Simulation summary

tetragonal O4SnSr2 in #138, substitutional Cd impurity at the Sn site, 1 in 4 | r2SCAN+D3(BJ)-ATM (remark: doubtful: the moment doesn't fit the electron count, so bands are partly filled on this k-mesh) | total spin moment per cell 1.875 μB | maximum local spin moment 0.320 μB
wurtzite BP, substitutional Mn impurity at the B site, 1 in 36 | HSE06 | calculated largest gap near EF 0.568 eV | calculated occupied-unoccupied gap 0.000 eV | total spin moment per cell 4 μB | maximum local spin moment 3.570 μB; vs experimental value: undoped BP (F-43m): band gap = 2.0 eV (298 K)